In experiments on SeO2 (tetragonal, P42/mbc), the formation enthalpy is -225.4 kJ/mol (298.15 K). SevenNet-l3i5+D3(BJ) (machine-learned potential) gives tetragonal SeO$_{2}$ in P4$_{1}$2$_{1}$2 a formation energy of -0.69 eV/atom.

AM05 gives LiCuHgSnS4 in I-4 a formation energy of -0.49 eV/atom.

revTPSS predicts that tetragonal ZnAl$_{2}$Te$_{4}$ in P-42m (remark: doubtful: it includes the strain energy of another functional's geometry) has a formation energy of -0.41 eV/atom.

r²SCAN+D3(BJ) predicts that rhombohedral CaAgSeBr in R-3m has a formation energy of -1.56 eV/atom.

DFT (r2SCAN) gives orthorhombic Nb$_{3}$TiCN$_{2}$ in Imm2 a formation energy of -1.06 eV/atom.

MACE-MPA-0 (machine-learned potential) predicts that tetragonal TaCu$_{2}$Al$_{3}$ in P4mm has a formation energy of -0.13 eV/atom.

DFT (r2SCAN) predicts that Ti4MoPd in P4/mmm has a formation energy of -0.24 eV/atom.

MACE-MPA-0 (machine-learned potential) predicts that MgLaPd2Si in I-4m2 has a formation energy of -0.73 eV/atom.

DFT-PBEsol gives monoclinic In$_{2}$Al$_{2}$N$_{3}$As in Pm a formation energy of -0.25 eV/atom.

r²SCAN+D3(BJ)-ATM predicts that Sc4AgAl3 in I4/mmm has a formation energy of -0.44 eV/atom.

SevenNet-0 (machine-learned potential) gives rhombohedral Cs$_{2}$K$_{2}$ZnSb$_{2}$ in R-3m a formation energy of -0.43 eV/atom.

PET-MAD-S 1.6 (machine-learned potential) predicts that CsClF2 in Pnnm has a formation energy of -1.83 eV/atom.